Calculated properties

[r²SCAN+D3(BJ)] CdZn3TeSSe2 (Amm2) (remark: doubtful: it includes the strain energy of another functional's geometry): energy of mixing from CdZn3S2Se2 and CdZn3Te2Se2 in the Amm2 structure = 56.87 meV/atom